Compound & Symmetry & Functional & a-axis lattice constant [Å] & Lattice constant c [Å] & ρ$_{calc}$ [g/cm³] & Average distance from each atom to its closest neighbor [Å] & Minimum interatomic distance [Å] \\
\hline
ThRh$_{2}$Si$_{2}$ & I4/mmm & r²SCAN & 4.106 & 10.11 & 9.623 & 2.572 & 2.426 \\